DFT results

Crystal, Space group, Case, Method, Remark, Substitution energy [eV]
calcium metagermanate perovskite, "Pnma, No. 62", "substitutional Pb impurity at the Ge site (Pb_Ge), 1/8 substitution", r2SCAN-L, doubtful: it includes the strain energy of another functional's geometry, 3.17